{"compound": "KCdAs (potassium cadmium arsenide)", "space_group": "P4/nmm", "method": "r2SCAN+rVV10", "cv at 298 K [J/(g K)]": 0.321}
{"compound": "Cu2InAlSeS3", "space_group": "P1", "system": "holes", "method": "HSE06 + SOC", "Seebeck coefficient α for a doping density of 1e+18/cm³ at 600 K [uV/K]": 703, "Seebeck coefficient α for a doping density of 1e+19/cm³ at 600 K [uV/K]": 505, "Seebeck coefficient α for a doping density of 1e+20/cm³ at 600 K [uV/K]": 314, "Seebeck coefficient α for a doping density of 1e+21/cm³ at 600 K [uV/K]": 149}